First-principles data

CsLaIn$_4$I$_8$ in P1 was studied in r2SCAN+rVV10, where its V/N equals 40 Å^3/atom.